Formula, Symmetry, System, Method, Remark, Result, experimental value
monoclinic Zr3NbPd4Ga4, "Cm, No. 8", -, r2SCAN meta-GGA, -, crystallographic density Dx 8.914 g/cm^3; ⟨dNN⟩ 2.685 Å; a-axis lattice constant 8.679 Å; b 8.682 Å; c-axis lattice parameter 5.721 Å; β angle of the conventional unit cell 112.2 °, -
V2ZrTiN4, Cmmm, -, r2SCAN meta-GGA, not the ground state; doubtful, crystallographic density Dx 6.292 g/cm^3; ⟨dNN⟩ 2.111 Å; a-axis lattice constant 6.045 Å; b 8.579 Å; c-axis lattice parameter 3.023 Å; mean V-site bond distance (CN = 6) 2.141 Å, -
rhombohedral La2CuZn, "R3m, No. 160", -, rVV10, -, crystallographic density Dx 6.342 g/cm^3; ⟨dNN⟩ 2.848 Å; a-axis lattice constant 4.517 Å; c-axis lattice parameter 18.08 Å; mean La-site bond distance (CN = 6) 3.125 Å, -
rock salt NbC, "Fm-3m, No. 225", +1% isotropic strain within the (110) plane, r2SCAN meta-GGA, -, crystallographic density Dx 7.637 g/cm^3; ⟨dNN⟩ 2.245 Å; shortest bond length from C to its first coordination sphere 2.245 Å; first-shell C bond distance (max.) 2.263 Å; perpendicular strain ε⊥ along the (110) normal -0.634 %, unstrained NbC (Fm-3m): density 7.78 g/cm³ (theoretical density)
tetragonal RbIn4, "I4/mmm, No. 139", -, r2SCAN meta-GGA, -, crystallographic density Dx 5.840 g/cm^3; ⟨dNN⟩ 3.124 Å; a-axis lattice constant 4.928 Å; c-axis lattice parameter 12.76 Å; mean Rb-site bond distance (CN = 16) 3.903 Å, -
hexagonal ZnO, "P63mc, No. 186", -, r2SCAN meta-GGA, -, crystallographic density Dx 5.726 g/cm^3; ⟨dNN⟩ 1.971 Å; a-axis lattice constant 3.224 Å; c-axis lattice parameter 15.73 Å; mean O-site bond distance (CN = 4) 1.972 Å, "ZnO (zincite, P63mc): density 5.675 g/cm³ (at STP)"
Zr2Ti2PdPt3Si4, Fmm2, -, HSE06 hybrid DFT, -, crystallographic density Dx 8.468 g/cm^3; ⟨dNN⟩ 2.559 Å; a-axis lattice constant 8.428 Å; b 8.438 Å; c-axis lattice parameter 11.94 Å; average nearest-neighbor distance around Pt (CN = 8) 2.585 Å, -
hexagonal RbAcS2, "P63/mmc, No. 194", -, r2SCAN meta-GGA, -, crystallographic density Dx 4.718 g/cm^3; ⟨dNN⟩ 3.122 Å; a-axis lattice constant 4.445 Å; c-axis lattice parameter 15.49 Å; mean S-site bond distance (CN = 6) 3.227 Å, -
Y2Se3, R-3c, -, r2SCAN meta-GGA, -, crystallographic density Dx 4.771 g/cm^3; ⟨dNN⟩ 2.831 Å; a-axis lattice constant 7.177 Å; c-axis lattice parameter 19.42 Å; mean Y-site bond distance (CN = 6) 2.867 Å, Y2Se3 (Fddd): density 5.13 g/cm³
trigonal GaAlN2, "P3m1, No. 156", -, r2SCAN meta-GGA, -, crystallographic density Dx 4.743 g/cm^3; ⟨dNN⟩ 1.906 Å; a-axis lattice constant 3.145 Å; c-axis lattice parameter 5.096 Å; min. NN distance for Ga 1.934 Å, -
orthorhombic La2GaSi, "Pmc21, No. 26", -, r2SCAN meta-GGA, -, crystallographic density Dx 5.802 g/cm^3; ⟨dNN⟩ 2.888 Å; a-axis lattice constant 4.137 Å; b 6.090 Å; c-axis lattice parameter 8.532 Å; mean Ga-site bond distance (CN = 2) 2.582 Å, -
Au2SbTe, P-6m2, -, r2SCAN meta-GGA, -, crystallographic density Dx 10.98 g/cm^3; ⟨dNN⟩ 2.861 Å; a-axis lattice constant 4.443 Å; mean Au-site bond distance (CN = 8) 2.912 Å, -